Computed values

We ran r2SCAN on the Sr₃Ge₂(110) surface in P4/mbm and found that its γ_surf is 0.60 J/m2.
In experiments on MoO3 (Pnma), the ionisation energy is 9.5 eV. When the β′-molybdenum trioxide(001) surface is calculated with r2SCAN+U, the IP is 8.00 eV.
When the (001) surface of Zr3Sb in P42/n is calculated with r2SCAN, the γ_surf is 1.47 J/m2.
We ran r2SCAN on PmNdF₆ in P321 and found that its ΔE_f is -4.46 eV/atom.
We ran r2SCAN on Cs3TlNi2Te3S in P21 and found that its net spin moment is 0.00 μ_B/atom.
We ran HSE06 on Cd₂MgCaS₄ in Pc and found that its net spin moment is 0.00 μ_B/atom.
We ran r2SCAN on MgInI3 in Pnma and found that its atomic volume is 37.1 Å³ per atom.
We ran PBEsol on the (10-12) surface of Ti3C in P-3m1 and found that its γ_surf is 2.26 J/m2.